Li₂Cu₃F₆ [C2/m]
functional: SevenNet-0 (machine-learned potential)
minimum optical phonon frequency ω_min at the Γ point (imaginary modes negative): -89.99 1/cm